Relaxed structures from a DFT study of the gas-phase reaction WCl5 + SiH3OH → W(OSiH3)Cl4 + HCl; second reactant: a molecular model of a lone silanol, in its smallest model, surface modeled: silica

They can include metastable forms and fragments. Learned potentials proposed many of the starting structures.

A free molecule (4 Cl, 3 H, 1 O, 1 Si and 1 W atoms, doublet), relaxed in ωB97X-D3(BJ):
10
pbc="F F F"
W 1.149 -0.552 0.516
Cl 3.053 0.632 0.282
Cl 1.052 -0.728 -1.805
Cl 1.418 -0.473 2.8
Cl 1.22 -2.802 0.617
O -0.436 0.299 0.542
Si -1.632 0.806 -0.545
H -1.008 1.767 -1.474
H -2.149 -0.397 -1.227
H -2.667 1.447 0.294

The reactants' complex (5 Cl, 4 H, 1 O, 1 Si and 1 W atoms, doublet), relaxed in ωB97X-D3(BJ):
12
pbc="F F F"
W 1.438 -0.304 0.364
Cl 0.585 -2.416 0.332
Cl 3.604 -0.867 0.261
Cl 1.71 1.952 0.398
Cl 1.351 -0.324 2.683
Cl 1.177 -0.206 -1.944
O -0.682 0.234 0.488
H -0.997 0.249 1.401
Si -1.813 0.386 -0.781
H -1.423 1.541 -1.607
H -1.863 -0.883 -1.527
H -3.087 0.639 -0.067
